Relaxed structures from a DFT study of GaEt3 adsorbed on bare GaAs(110)

They can include metastable forms and reference structures, such as a clean host or a free molecule. Learned potentials proposed many of the starting structures, and made any amorphous part.

A slab (As30C6Ga31H15), relaxed in r2SCAN+rVV10 with the first 24 atoms held:
82
Lattice="11.9803 0 0 0 11.2952 0 0 0 29" pbc="T T F"
As 1.997 1.584 5
As 5.99 1.583 5.001
As 9.984 1.584 5
As 1.997 7.231 5
As 5.99 7.231 5
As 9.984 7.231 5
Ga 0 0.397 5.671
Ga 3.993 0.396 5.671
Ga 7.987 0.396 5.671
Ga 0 6.044 5.671
Ga 3.993 6.044 5.671
Ga 7.987 6.044 5.671
Ga 1.996 2.787 7.159
Ga 5.99 2.787 7.159
Ga 9.984 2.787 7.159
As 0 4.211 7.239
As 3.993 4.21 7.239
As 7.987 4.21 7.239
Ga 1.997 8.434 7.158
Ga 5.99 8.434 7.159
Ga 9.984 8.434 7.158
As 0 9.858 7.238
As 3.994 9.858 7.238
As 7.987 9.858 7.238
Ga 8.002 0.008 9.224
As 1.995 1.435 9.232
As 5.991 1.424 9.226
As 9.993 1.44 9.238
Ga 3.988 5.646 9.236
Ga 7.988 5.647 9.233
Ga 11.978 5.635 9.241
As 1.99 7.071 9.231
As 5.989 7.077 9.225
As 9.986 7.075 9.231
Ga 0.004 11.286 9.238
Ga 3.984 11.294 9.228
Ga 5.976 2.841 11.244
As 0.003 4.211 11.25
As 3.988 4.25 11.235
As 7.987 4.236 11.241
As 0.011 9.833 11.222
As 3.978 9.821 11.196
As 7.994 9.85 11.197
Ga 2.012 2.797 11.297
Ga 9.976 2.798 11.31
Ga 1.998 8.377 11.331
Ga 5.995 8.427 11.293
Ga 9.99 8.421 11.307
Ga 3.909 0.328 12.767
Ga 8.052 0.345 12.792
Ga 11.966 0.372 12.776
Ga 0.011 6.044 12.831
Ga 7.977 6.06 12.847
Ga 4.031 5.914 13.026
As 5.968 1.475 13.309
As 6 7.307 13.445
As 1.971 1.569 13.456
As 9.992 1.582 13.48
As 2.009 7.214 13.503
As 9.993 7.243 13.473
H 5.216 4.664 14.254
H 8.059 4.046 14.41
H 3.542 3.938 14.462
C 4.441 4.319 14.955
C 7.957 4.311 15.475
H 7.377 5.239 15.542
H 4.983 10.762 15.484
Ga 5.477 2.66 15.596
H 8.967 4.536 15.832
H 3.692 6.176 15.909
H 3.381 1.301 16.184
H 7.926 2.285 16.218
C 7.287 3.174 16.239
C 4.195 5.234 16.151
C 4.984 11.168 16.502
C 4.41 1.288 16.553
H 5.135 5.491 16.645
H 6.022 11.138 16.845
H 3.572 4.724 16.89
H 4.416 10.467 17.121
H 7.188 3.449 17.295
H 4.364 1.63 17.594

A slab (As30C6Ga31H15), relaxed in r2SCAN+rVV10 with the first 24 atoms held:
82
Lattice="11.9803 0 0 0 11.2952 0 0 0 29" pbc="T T F"
As 1.997 1.584 5
As 5.99 1.583 5.001
As 9.984 1.584 5
As 1.997 7.231 5
As 5.99 7.231 5
As 9.984 7.231 5
Ga 0 0.397 5.671
Ga 3.993 0.396 5.671
Ga 7.987 0.396 5.671
Ga 0 6.044 5.671
Ga 3.993 6.044 5.671
Ga 7.987 6.044 5.671
Ga 1.996 2.787 7.159
Ga 5.99 2.787 7.159
Ga 9.984 2.787 7.159
As 0 4.211 7.239
As 3.993 4.21 7.239
As 7.987 4.21 7.239
Ga 1.997 8.434 7.158
Ga 5.99 8.434 7.159
Ga 9.984 8.434 7.158
As 0 9.858 7.238
As 3.994 9.858 7.238
As 7.987 9.858 7.238
Ga 3.987 0 9.234
Ga 7.988 0.002 9.231
As 1.988 1.423 9.231
As 5.988 1.43 9.225
As 9.986 1.428 9.23
Ga 0.005 5.639 9.239
Ga 3.983 5.644 9.231
Ga 8 5.656 9.225
As 1.995 7.083 9.232
As 5.991 7.072 9.225
As 9.992 7.086 9.237
Ga 11.977 11.282 9.239
As 0.011 4.185 11.224
As 3.976 4.171 11.199
As 7.993 4.201 11.198
Ga 5.975 8.496 11.238
As 0.002 9.86 11.248
As 3.985 9.9 11.232
As 7.988 9.886 11.238
Ga 1.996 2.728 11.332
Ga 5.992 2.779 11.296
Ga 9.989 2.774 11.306
Ga 2.01 8.445 11.297
Ga 9.976 8.447 11.308
Ga 0.011 0.396 12.83
Ga 7.975 0.413 12.845
Ga 3.91 5.972 12.773
Ga 8.054 5.994 12.789
Ga 11.969 6.02 12.778
Ga 4.027 0.265 13.025
As 5.969 7.126 13.293
As 5.998 1.657 13.447
As 2.007 1.567 13.505
As 9.992 1.593 13.473
As 1.972 7.221 13.455
As 9.994 7.23 13.478
H 5.206 10.312 14.271
H 3.528 9.579 14.429
H 8.012 9.649 14.414
C 4.419 9.948 14.947
H 4.242 5.205 15.163
C 7.908 9.918 15.478
H 7.329 10.846 15.539
Ga 5.435 8.269 15.571
H 8.918 10.143 15.837
H 3.658 0.495 15.919
H 5.625 5.174 16.24
C 4.568 5.449 16.185
H 7.874 7.899 16.241
C 7.233 8.786 16.247
C 4.15 10.841 16.155
H 3.271 7.166 16.394
C 4.327 6.916 16.526
H 5.081 11.083 16.674
H 4.014 4.772 16.841
H 3.507 10.321 16.869
H 7.121 9.072 17.299
H 4.55 7.076 17.588

A slab (As30C6Ga31H15), relaxed in r2SCAN+rVV10 with the first 24 atoms held:
82
Lattice="11.9803 0 0 0 11.2952 0 0 0 29" pbc="T T F"
As 1.997 1.584 5
As 5.99 1.583 5.001
As 9.984 1.584 5
As 1.997 7.231 5
As 5.99 7.231 5
As 9.984 7.231 5
Ga 0 0.397 5.671
Ga 3.993 0.396 5.671
Ga 7.987 0.396 5.671
Ga 0 6.044 5.671
Ga 3.993 6.044 5.671
Ga 7.987 6.044 5.671
Ga 1.996 2.787 7.159
Ga 5.99 2.787 7.159
Ga 9.984 2.787 7.159
As 0 4.211 7.239
As 3.993 4.21 7.239
As 7.987 4.21 7.239
Ga 1.997 8.434 7.158
Ga 5.99 8.434 7.159
Ga 9.984 8.434 7.158
As 0 9.858 7.238
As 3.994 9.858 7.238
As 7.987 9.858 7.238
Ga 3.996 0.001 9.23
Ga 11.976 0.003 9.23
As 1.997 1.431 9.226
As 5.992 1.431 9.232
As 9.977 1.426 9.231
Ga 7.99 5.638 9.238
Ga 11.972 5.645 9.231
Ga 4.004 5.651 9.229
As 1.997 7.072 9.225
As 5.997 7.083 9.236
As 9.981 7.081 9.231
Ga 7.984 11.285 9.239
As 3.997 4.202 11.21
As 7.995 4.19 11.225
As 11.97 4.18 11.204
Ga 1.985 8.486 11.245
As 3.996 9.878 11.229
As 7.989 9.86 11.246
As 11.974 9.895 11.224
Ga 9.985 2.741 11.327
Ga 1.999 2.773 11.301
Ga 5.995 2.774 11.313
Ga 5.985 8.443 11.306
Ga 9.996 8.444 11.295
Ga 7.992 0.396 12.829
Ga 4.054 6.006 12.795
Ga 7.976 6.026 12.779
Ga 11.906 5.989 12.773
Ga 3.987 0.387 12.853
Ga 0.015 0.28 12.998
As 1.98 7.145 13.324
As 2.001 1.622 13.446
As 5.993 1.589 13.475
As 9.987 1.573 13.498
As 6.001 7.236 13.479
As 9.961 7.225 13.458
H 11.85 9.546 14.101
H 4.073 9.774 14.378
H 0.96 10.742 14.943
C 0.278 9.889 15.063
C 4.007 10.02 15.452
Ga 1.515 8.362 15.624
H 3.442 10.951 15.559
H 1.631 5.166 15.71
H 5.032 10.223 15.779
H 10.497 10.975 15.82
H 11.607 6.68 16.095
C 11.161 10.146 16.09
H 3.979 7.98 16.152
C 3.346 8.872 16.207
H 10.541 9.257 16.215
C 0.59 6.883 16.573
C 1.415 5.602 16.692
H 11.59 10.386 17.066
H 2.38 5.787 17.172
H 0.905 4.83 17.275
H 3.279 9.129 17.271
H 0.351 7.266 17.573

A slab (As30C6Ga31H15), relaxed in r2SCAN+rVV10 with the first 24 atoms held:
82
Lattice="11.9803 0 0 0 11.2952 0 0 0 29" pbc="T T F"
As 1.997 1.584 5
As 5.99 1.583 5.001
As 9.984 1.584 5
As 1.997 7.231 5
As 5.99 7.231 5
As 9.984 7.231 5
Ga 0 0.397 5.671
Ga 3.993 0.396 5.671
Ga 7.987 0.396 5.671
Ga 0 6.044 5.671
Ga 3.993 6.044 5.671
Ga 7.987 6.044 5.671
Ga 1.996 2.787 7.159
Ga 5.99 2.787 7.159
Ga 9.984 2.787 7.159
As 0 4.211 7.239
As 3.993 4.21 7.239
As 7.987 4.21 7.239
Ga 1.997 8.434 7.158
Ga 5.99 8.434 7.159
Ga 9.984 8.434 7.158
As 0 9.858 7.238
As 3.994 9.858 7.238
As 7.987 9.858 7.238
Ga 3.997 0.003 9.228
Ga 11.978 0.004 9.229
As 1.997 1.432 9.224
As 5.994 1.43 9.234
As 9.98 1.43 9.235
Ga 4.004 5.646 9.232
Ga 7.987 5.636 9.239
Ga 11.97 5.648 9.23
As 1.997 7.07 9.224
As 5.996 7.08 9.234
As 9.978 7.082 9.232
Ga 7.987 11.286 9.239
As 3.999 4.192 11.213
As 7.988 4.185 11.225
As 11.976 4.194 11.209
Ga 1.997 8.484 11.243
As 3.998 9.889 11.221
As 7.985 9.861 11.246
As 11.976 9.888 11.224
Ga 1.997 2.773 11.299
Ga 5.99 2.754 11.327
Ga 9.986 2.755 11.327
Ga 5.979 8.444 11.298
Ga 9.993 8.447 11.294
Ga 7.989 0.393 12.834
Ga 4.061 6 12.792
Ga 7.988 6.022 12.775
Ga 11.909 6.004 12.783
Ga 0.011 0.327 12.937
Ga 3.994 0.315 12.949
As 1.995 7.149 13.332
As 2 1.622 13.434
As 5.996 1.58 13.494
As 9.985 1.576 13.496
As 6.011 7.227 13.466
As 9.964 7.234 13.462
H 4.117 9.536 14.088
H 0.044 9.669 14.151
H 3.305 10.885 14.985
C 3.727 9.869 15.06
C 0.394 9.886 15.177
H 0.752 10.922 15.231
Ga 2.06 8.764 15.418
H 2.791 5.652 15.905
H 5.657 10.496 15.888
H 10.377 10.298 15.982
H 10.897 8.624 16.147
C 4.822 9.827 16.119
H 5.231 8.82 16.213
C 11.245 9.658 16.174
H 4.13 6.654 16.45
C 3.126 6.309 16.713
C 2.158 7.473 16.92
H 1.153 7.099 17.136
H 4.433 10.118 17.097
H 11.583 9.864 17.192
H 3.221 5.686 17.608
H 2.46 8.056 17.798

A slab (As30C6Ga31H15), relaxed in r2SCAN+rVV10 with the first 24 atoms held:
82
Lattice="11.9803 0 0 0 11.2952 0 0 0 29" pbc="T T F"
As 1.997 1.584 5
As 5.99 1.583 5.001
As 9.984 1.584 5
As 1.997 7.231 5
As 5.99 7.231 5
As 9.984 7.231 5
Ga 0 0.397 5.671
Ga 3.993 0.396 5.671
Ga 7.987 0.396 5.671
Ga 0 6.044 5.671
Ga 3.993 6.044 5.671
Ga 7.987 6.044 5.671
Ga 1.996 2.787 7.159
Ga 5.99 2.787 7.159
Ga 9.984 2.787 7.159
As 0 4.211 7.239
As 3.993 4.21 7.239
As 7.987 4.21 7.239
Ga 1.997 8.434 7.158
Ga 5.99 8.434 7.159
Ga 9.984 8.434 7.158
As 0 9.858 7.238
As 3.994 9.858 7.238
As 7.987 9.858 7.238
As 1.996 1.43 9.23
As 5.99 1.43 9.237
As 9.984 1.431 9.23
Ga 0 5.646 9.23
Ga 3.992 5.646 9.232
Ga 7.989 5.647 9.232
As 1.995 7.079 9.229
As 5.99 7.077 9.232
As 9.985 7.079 9.229
Ga 0 11.29 9.234
Ga 3.992 11.291 9.234
Ga 7.989 11.291 9.233
As 0.001 4.214 11.22
As 3.983 4.213 11.228
As 7.998 4.215 11.229
As 3.991 9.849 11.216
As 7.99 9.85 11.215
As 0 9.858 11.232
Ga 1.99 2.783 11.302
Ga 5.992 2.817 11.287
Ga 9.992 2.784 11.301
Ga 1.995 8.431 11.3
Ga 5.991 8.431 11.306
Ga 9.985 8.431 11.3
Ga 3.97 0.341 12.838
Ga 8.009 0.342 12.839
Ga 11.979 0.4 12.798
Ga 0 6.045 12.789
Ga 3.988 6.046 12.796
Ga 7.992 6.046 12.798
As 5.989 1.563 13.413
As 1.992 1.591 13.456
As 9.988 1.594 13.457
As 1.993 7.236 13.465
As 5.99 7.223 13.467
As 9.988 7.236 13.465
H 7.647 9.847 14.419
H 4.305 9.951 14.447
C 7.707 10.318 15.417
H 8.548 11.021 15.414
C 4.291 10.373 15.471
H 3.477 11.103 15.526
Ga 6.02 11.289 15.851
H 7.538 2.724 16.108
H 8.945 8.705 16.244
H 3.03 8.754 16.244
H 4.757 8.43 16.349
H 7.213 8.441 16.417
C 4.003 9.215 16.436
C 7.992 9.206 16.438
H 5.253 2.11 17.033
C 7.42 2.256 17.089
C 6.12 1.457 17.168
H 8.295 1.62 17.243
H 4.003 9.562 17.473
H 8.033 9.609 17.453
H 7.463 3.054 17.837
H 6.007 1.013 18.165

A slab (As30C6Ga31H15), relaxed in r2SCAN+rVV10 with the first 24 atoms held:
82
Lattice="11.9803 0 0 0 11.2952 0 0 0 29" pbc="T T F"
As 1.997 1.584 5
As 5.99 1.583 5.001
As 9.984 1.584 5
As 1.997 7.231 5
As 5.99 7.231 5
As 9.984 7.231 5
Ga 0 0.397 5.671
Ga 3.993 0.396 5.671
Ga 7.987 0.396 5.671
Ga 0 6.044 5.671
Ga 3.993 6.044 5.671
Ga 7.987 6.044 5.671
Ga 1.996 2.787 7.159
Ga 5.99 2.787 7.159
Ga 9.984 2.787 7.159
As 0 4.211 7.239
As 3.993 4.21 7.239
As 7.987 4.21 7.239
Ga 1.997 8.434 7.158
Ga 5.99 8.434 7.159
Ga 9.984 8.434 7.158
As 0 9.858 7.238
As 3.994 9.858 7.238
As 7.987 9.858 7.238
Ga 7.985 -0.001 9.234
As 1.988 1.417 9.226
As 5.985 1.426 9.223
As 9.988 1.421 9.226
Ga 0.005 5.643 9.236
Ga 3.98 5.65 9.224
Ga 8.002 5.661 9.22
As 1.993 7.087 9.232
As 5.989 7.074 9.231
As 9.993 7.091 9.239
Ga -0.001 11.276 9.244
Ga 3.986 11.286 9.246
As 3.97 4.15 11.172
As 0.018 4.18 11.208
As 7.986 4.179 11.171
Ga 5.952 8.547 11.209
Ga 1.995 2.7 11.338
Ga 5.98 2.75 11.309
Ga 9.996 2.773 11.295
Ga 2.031 8.469 11.283
Ga 9.979 8.46 11.303
As 0.007 9.869 11.267
As 7.989 9.898 11.259
As 3.977 9.951 11.275
Ga 3.855 5.931 12.745
Ga 0.032 0.423 12.847
Ga 7.962 0.463 12.838
Ga 8.104 5.949 12.762
Ga 11.967 6.002 12.767
As 5.968 7.044 13.217
Ga 4.029 0.134 13.269
As 1.962 7.217 13.443
As 2.027 1.578 13.505
As 9.996 1.608 13.465
As 5.978 1.657 13.454
As 9.998 7.221 13.477
H 8.201 9.657 14.448
H 5.358 9.858 14.537
H 3.636 9.292 14.65
C 4.32 10.131 14.808
H 4.219 5.202 15.311
Ga 5.704 8.009 15.494
C 7.981 9.956 15.481
H 7.327 10.833 15.46
H 8.93 10.271 15.922
H 3.33 7.401 16.202
C 7.34 8.805 16.247
C 4.204 10.765 16.188
H 4.895 0.309 16.293
C 4.395 5.519 16.346
H 8.048 7.972 16.327
H 3.196 11.158 16.336
C 4.315 7.036 16.502
H 5.373 5.12 16.628
H 3.644 5.01 16.956
H 4.399 10.07 17.013
H 7.105 9.111 17.271
H 4.45 7.313 17.553

A slab (As30C6Ga31H15), relaxed in r2SCAN+rVV10 with the first 24 atoms held:
82
Lattice="11.9803 0 0 0 11.2952 0 0 0 29" pbc="T T F"
As 1.997 1.584 5
As 5.99 1.583 5.001
As 9.984 1.584 5
As 1.997 7.231 5
As 5.99 7.231 5
As 9.984 7.231 5
Ga 0 0.397 5.671
Ga 3.993 0.396 5.671
Ga 7.987 0.396 5.671
Ga 0 6.044 5.671
Ga 3.993 6.044 5.671
Ga 7.987 6.044 5.671
Ga 1.996 2.787 7.159
Ga 5.99 2.787 7.159
Ga 9.984 2.787 7.159
As 0 4.211 7.239
As 3.993 4.21 7.239
As 7.987 4.21 7.239
Ga 1.997 8.434 7.158
Ga 5.99 8.434 7.159
Ga 9.984 8.434 7.158
As 0 9.858 7.238
As 3.994 9.858 7.238
As 7.987 9.858 7.238
Ga 7.988 0.025 9.21
As 1.995 1.443 9.244
As 5.967 1.423 9.217
As 10.008 1.424 9.225
Ga 3.982 5.647 9.239
Ga 7.993 5.651 9.213
As 1.991 7.078 9.229
As 5.989 7.072 9.23
As 9.99 7.077 9.234
Ga 0.013 11.28 9.238
Ga 3.979 11.285 9.233
Ga 0.006 5.63 9.268
As 7.999 4.077 11.108
As 0.007 9.841 11.241
As 3.979 9.845 11.225
As 7.988 9.907 11.198
Ga 1.955 2.825 11.311
Ga 5.944 2.764 11.286
Ga 10.078 2.774 11.296
As 3.982 4.239 11.256
As 0.002 4.303 11.308
Ga 1.992 8.387 11.323
Ga 6.012 8.481 11.257
Ga 9.959 8.472 11.275
Ga 7.971 5.869 12.627
Ga 0.007 0.39 12.797
Ga 3.991 0.391 12.78
Ga 7.985 0.412 12.817
Ga 3.92 6.054 12.871
As 9.93 7.091 13.305
Ga 0.103 5.665 13.388
As 6.07 7.151 13.354
As 2.003 1.577 13.456
As 5.973 1.601 13.456
As 9.994 1.584 13.462
As 1.98 7.291 13.502
H 7.631 10.047 14.197
H 11.174 3.909 15.002
Ga 8.215 7.807 15.03
H 0.939 4.024 15.109
C 0.022 4.62 15.068
H 7.291 4.748 15.113
C 7.931 9.752 15.217
H 9.046 4.764 15.343
H 8.883 10.242 15.439
C 8.09 4.956 15.836
H 5.891 9.642 15.954
H 10.979 6.14 16.247
C 6.838 10.124 16.21
H 6.66 11.203 16.236
C 11.876 5.516 16.295
H 0.75 6.191 16.389
C 8.003 6.379 16.377
H 7.985 4.208 16.627
H 7.039 6.552 16.867
H 8.774 6.547 17.137
H 11.815 4.933 17.219
H 7.103 9.811 17.223

A slab (As30C6Ga31H15), relaxed in r2SCAN+rVV10 with the first 24 atoms held:
82
Lattice="11.9803 0 0 0 11.2952 0 0 0 29" pbc="T T F"
As 1.997 1.584 5
As 5.99 1.583 5.001
As 9.984 1.584 5
As 1.997 7.231 5
As 5.99 7.231 5
As 9.984 7.231 5
Ga 0 0.397 5.671
Ga 3.993 0.396 5.671
Ga 7.987 0.396 5.671
Ga 0 6.044 5.671
Ga 3.993 6.044 5.671
Ga 7.987 6.044 5.671
Ga 1.996 2.787 7.159
Ga 5.99 2.787 7.159
Ga 9.984 2.787 7.159
As 0 4.211 7.239
As 3.993 4.21 7.239
As 7.987 4.21 7.239
Ga 1.997 8.434 7.158
Ga 5.99 8.434 7.159
Ga 9.984 8.434 7.158
As 0 9.858 7.238
As 3.994 9.858 7.238
As 7.987 9.858 7.238
As 2.004 1.4 9.203
As 5.988 1.421 9.224
As 9.979 1.42 9.229
Ga 7.987 5.648 9.231
Ga 3.999 5.657 9.222
Ga 11.977 5.664 9.22
As 1.999 7.091 9.24
As 5.994 7.086 9.232
As 9.98 7.09 9.233
Ga 7.98 11.281 9.24
Ga 11.974 11.283 9.239
Ga 4.009 11.263 9.267
Ga 2.011 2.822 11.192
As 4.019 4.204 11.2
As 7.968 4.198 11.209
As 11.973 4.206 11.193
As 0.013 9.856 11.248
As 7.974 9.854 11.243
Ga 5.988 2.731 11.313
Ga 9.97 2.793 11.281
Ga 5.954 8.446 11.302
Ga 9.979 8.444 11.307
Ga 2.05 8.453 11.315
As 4.003 9.921 11.298
Ga 7.945 0.403 12.803
Ga 11.87 0.404 12.798
Ga 4.006 6.023 12.783
Ga 7.986 6.025 12.774
Ga 11.967 6.03 12.764
As 2.037 1.443 13.232
Ga 4.142 0.01 13.345
As 6.001 1.611 13.472
As 9.93 1.612 13.467
As 1.992 7.186 13.453
As 5.997 7.211 13.457
As 9.98 7.215 13.457
H 4.313 4.108 14.501
H 11.518 4.119 14.531
Ga 1.925 3.314 14.801
H 3.047 9.64 14.932
C 3.93 10.279 15.029
H 4.793 9.611 15.109
C 0.156 3.915 15.416
C 3.706 3.909 15.396
H 4.185 3.016 15.819
H 11.657 3.032 15.854
H 0.614 5.98 15.972
H 3.295 5.978 15.975
H 2.952 0.546 16.192
C 3.824 11.181 16.254
H 4.706 0.523 16.364
C 0.139 5.09 16.392
C 3.76 5.075 16.38
H 4.793 5.328 16.632
H 11.095 5.364 16.66
H 3.721 10.603 17.177
H 3.244 4.836 17.312
H 0.667 4.85 17.317

The free adsorbate (C6GaH15), relaxed in r2SCAN+rVV10:
22
C6GaH15
Ga -0.248 -0.198 -0.269
C 2.426 1.034 -0.596
C 1.713 -0.208 -0.062
H 3.508 0.993 -0.439
H 2.262 1.16 -1.669
H 2.064 1.944 -0.114
H 1.924 -0.342 1.007
H 2.104 -1.115 -0.536
C -1.335 2.385 0.397
C -1.147 1.47 -0.822
H -1.958 1.916 1.164
H -0.38 2.635 0.868
H -1.816 3.329 0.13
H -2.116 1.252 -1.278
H -0.546 1.983 -1.579
C -0.477 -2.98 0.731
C -1.293 -1.8 0.204
H 0.255 -3.321 -0.004
H 0.082 -2.711 1.63
H -1.105 -3.839 0.986
H -2.05 -1.495 0.936
H -1.867 -2.093 -0.683
